We ran DFT (r2SCAN) on Ba3Pd4P4 [P1] and found that its magnetic moment is 0.0 μB/atom.